Simulation summary

According to r²SCAN, CaHgSn$_2$O$_6$ (space group Pmn2$_1$) has a bulk modulus of 173 GPa.